Simulation summary

Q: What does HSE06 on r2SCAN geometries give for an O atom (bonded to 2 In and 2 Zn; 2.32 Å from the defect) at an O vacancy (charge +2; the missing O was bonded to 2 In, 1 Ga and 1 Zn; nearest metals Zn at 2.0 Å, In at 2.4 Å, Ga at 2.6 Å, In at 2.8 Å and Zn at 3.2 Å) in a-InGaZnO₄ (cooling rate 3 K/ps) (remark: such values missed their lab check; a learned potential made the glass)?
A: The quadrupole coupling C_Q of ¹⁷O is -4.05 MHz.